Computed values

amorphous Al2O3 surface bearing 7.2 OH groups per nm², reaction Mo(cht)(CO)3 → Mo(cht)(CO)2* + CO (Mo(cht)(CO)3 = tricarbonyl(cycloheptatriene)molybdenum) at a full inhibitor layer of bis(dimethylamino)dimethylsilane (bound by SiMe2(NMe2)2 + H* → SiC4H12N* + C2H7N; 1.8 per nm²), 1.11 nm² supercell, gas pressure 10 Pa
functional: transition-state theory on r2SCAN+rVV10
remark: not checked against measurements; from a constrained structure, not a true saddle; one patch of a glass that a learned potential made; the constraint may raise the top; the slab has a lower form; with estimated vibrations
log10 of the net turnover frequency in s⁻¹ at 150 °C, neglecting competing reactions: -23.1
log10 of the net turnover frequency in s⁻¹ at 250 °C, neglecting competing reactions: -19.1
log10 of the net turnover frequency in s⁻¹ at 350 °C, neglecting competing reactions: -16.4

clean Ru(0001) surface, reaction Ta(NMe2)5 → C10H29N5Ta* + H* (by C-H scission; Ta(NMe2)5 = pentakis(dimethylamido)tantalum), 1.01 nm² supercell, gas pressure 10 Pa
functional: transition-state theory on rev-vdW-DF2//r2SCAN+rVV10
remark: this method missed its lab check on sticking probabilities; with estimated vibrations
log10 of the net turnover frequency in s⁻¹ at 150 °C, neglecting competing reactions: 4.1
log10 of the net turnover frequency in s⁻¹ at 250 °C, neglecting competing reactions: 4.1
log10 of the net turnover frequency in s⁻¹ at 350 °C, neglecting competing reactions: 4.0
log10 of the net turnover frequency in s⁻¹ at 450 °C, neglecting competing reactions: 4.0